With PBEsol, we obtain for hexagonal Nb₃CoAl₃Ga₂ (space group P6̄2m) (in the Nb₃CoAl₃Si₂ lattice) a theoretical band gap of 0.00 eV.
With HSE12s, we obtain for tetragonal Ti₃Pd₅ (space group P4/mmm) (+1.6% (110) biaxial strain) an energy relative to the unstrained cell of 7.254 meV/atom and a mean in-plane stress, positive in tension of 4.501 GPa.